Calculated properties

Formula  Case  Functional  Remark  Result
4H-SiC  magnesium-magnesium pair (Mg_{Si}–Mg_{Si}), in its lowest form at each charge  r²SCAN  the spin is unsure; not checked against measurements  relaxation volume at charge -1, Fermi level at the top of the valence band 15.0 Å³; relaxation volume for q = -1, E_F at the CBM 14.6 Å³; formation energy shift per percent of tensile biaxial (001) strain, q = -1, at E_F = E_V -373 meV/%; rate of change of the formation energy with uniaxial-stress tensile strain along [100], q = -1, Fermi energy at the valence band edge, lowest value over orientations -169 meV/%; formation energy change per unit tensile strain under [100] uniaxial stress, highest value over orientations, q = -1, E_F at the valence band maximum -130 meV/%
monoclinic HfO₂  hydrogen-lanthanum pair (Hᵢ–La_{Hf}), in its lowest form at each charge  DD-r2SCAN  not checked against measurements  relaxation volume at charge -2, Fermi level at the top of the valence band 17.1 Å³; relaxation volume for q = -2, E_F at the CBM 14.6 Å³; formation energy shift per percent of tensile biaxial (001) strain, q = -2, at E_F = E_V -260 meV/%; formation energy strain slope, uniaxial tension ∥ [100], q = -2, E_F − E_VBM = 0 -141 meV/%
GaN  sulfur-iron pair (S_{N}–Fe_{Ga}), in its lowest form at each charge  HSE06  not checked against measurements  relaxation volume in charge state 0 13.9 Å³; formation energy sensitivity to equibiaxial tensile strain in the (001) plane for the defect with charge 0, ∂E_form/∂ε -287 meV/%; strain sensitivity of the defect formation energy under [100] uniaxial tensile stress, signed minimum over orientations (q = 0) -105 meV/%; strain derivative of the defect formation energy for uniaxial stress along [100] (tensile strain positive), charge state 0, maximum over defect orientations -94 meV/%